Computed values

We ran HSE on substitutional arsenic on the sulfur site in wurtzite CdS (space group P63mc, #186) and found that its d_min(As–Cd), q = 0 is 2.57 Å and its distance of the As atom from the lattice site, charge 0 is 0.07 Å.